First-principles data

intermediate of the gas-phase ligand exchange TiCpCl3 + Al(CH3)3 → Ti(CH3)Cl3 + Al(CH3)2Cp, 2S+1 = 1, both reactant-side and product-side bonds present by ωB97X-D3(BJ) -> S − S(separated reactants) at 298 K and 1 bar -203.8 J/(mol K), Ti–Al bond length (additional bond between the reactants) 2.72 Å, Mayer bond order (MBO) of the additional Ti–Al bond linking the reactants 0.27, Ti–C bond length (additional bond between the reactants) 2.47 Å, Mayer bond order (MBO) of the additional Ti–C bond linking the reactants 0.47, Hirshfeld group charge Q of the atoms originating from the first reactant -0.09 e
intermediate complex on the reactant side of the transition state for the gas-phase insertion TaCl5 + SiHCl → Ta(SiHCl2)Cl4, S = 0 by ωB97X-D3(BJ) -> S − S(separated reactants) at 298 K and 1 bar -161.0 J/(mol K), Ta–H bond length (additional bond between the reactants) 1.92 Å, Mayer bond order (MBO) of the additional Ta–H bond linking the reactants 0.43, Hirshfeld group charge Q of the atoms originating from the first reactant 0.05 e
reactant complex of the gas-phase addition Nb((CH3)3CN)(N(CH3)2)3 + BCl3 → Nb(BCl2NC(CH3)3)(N(CH3)2)3Cl, S = 0 by ωB97X-D3(BJ) -> S − S(separated reactants) at 298 K and 1 bar -205.6 J/(mol K), Nb–Cl bond length (additional bond between the reactants) 2.90 Å, Mayer bond order (MBO) of the additional Nb–Cl bond linking the reactants 0.33, N–B bond length (additional bond between the reactants) 1.53 Å, Mayer bond order (MBO) of the additional N–B bond linking the reactants 0.95, Hirshfeld group charge Q of the atoms originating from the first reactant 0.20 e
the product complex of the gas-phase ligand exchange WH(O)F3 + AlH3 → WH2(O)F2 + AlH2F, singlet by ωB97X-D3(BJ) (ωB97X-V for some structures) -> S − S(separated reactants) at 298 K and 1 bar -142.7 J/(mol K)
product complex of the gas-phase silylation Co(acac)2 + SiH2Cl2 → Co(SiHCl2)(acac) + Hacac, quartet; Hacac: acetylacetone (enol), acac: acetylacetonate by ωB97X-D3(BJ) -> S − S(separated reactants) at 298 K and 1 bar -150.7 J/(mol K), Hirshfeld group charge Q of the atoms originating from the first reactant 0.17 e, integrated spin density on the atoms of reactant 1 2.90
the reactant complex of the gas-phase abstraction Ni(tmeda)Cl2 + NH2 → Ni(CH3N(CH3)CH2CHN(CH3)CH3)Cl2 + NH3, doublet; tmeda: tetramethylethylenediamine by ωB97X-D3(BJ) (remark: spin-contaminated) -> S − S(separated reactants) at 298 K and 1 bar -161.6 J/(mol K), Ni–N bond length (additional bond between the reactants) 2.02 Å, Mayer bond order (MBO) of the additional Ni–N bond linking the reactants 0.52, Cl–N bond length (additional bond between the reactants) 2.60 Å, Mayer bond order (MBO) of the additional Cl–N bond linking the reactants 0.23, Hirshfeld group charge Q of the atoms originating from the first reactant -0.02 e
reactant-side complex (gas-phase ligand exchange, IrH3F3 + AlH3 → IrH4F2 + AlH2F), total spin 3/2 by ωB97X-D3(BJ) (remark: a species has a lower, rearranged form; a species is a high-lying quartet, not what would really form) -> S − S(separated reactants) at 298 K and 1 bar -123.2 J/(mol K)
reactant complex of the gas-phase abstraction Pt(CH3)2(cod) + Br → Pt(CH2)(CH3)(cod) + HBr, doublet; cod: 1,5-cyclooctadiene by ωB97X-D3(BJ) -> S − S(separated reactants) at 298 K and 1 bar -120.5 J/(mol K), Pt–Br bond length (additional bond between the reactants) 2.59 Å, Mayer bond order (MBO) of the additional Pt–Br bond linking the reactants 0.73, Hirshfeld group charge Q of the atoms originating from the first reactant 0.29 e, integrated spin density on the atoms of reactant 1 0.67